Computed values

- rhombohedral Zn$_{17}$HfY [No. 160]: r²SCAN resistivity times mean free path along worst axis 22.5 ×10⁻¹⁶ Ω m²
- Pd6BiTe [P4/mmm]: r²SCAN resistivity times mean free path along worst axis 19.3 ×10⁻¹⁶ Ω m²